{"compound": "CuAu-ordered Ga0.5Al0.5As", "space_group": "P-4m2, #115", "system": "bismuth on the gallium site, atomically ordered alloy", "method": "HSE06", "emission linewidth at 300 K for electron capture by the +1 charge state [eV]": 0.22}